{"compound": "intermetallic Mg4AuCu", "space_group": "I422", "system": "manganese on the copper site, 1 in 4", "method": "v2-sregTM", "remark": "doubtful", "net spin moment of the cell [μB]": 3.334}
{"compound": "scheelite-type barium tungstate", "system": "lutetium on the barium site, 1 in 4", "method": "PBEsol", "remark": "doubtful", "net spin moment of the cell [μB]": 0.999}